| Formula | Symmetry | Case | measured | Method | Formation enthalpy [eV per atom] |
|---|---|---|---|---|---|
| hexagonal zirconium carbide (ZrC) | P63/mmc | starting from the NiAs-type structure | ZrC (Fm-3m): formation enthalpy -47.8 kcal/mol | PET-OMat-S (machine-learned potential) | -0.37 |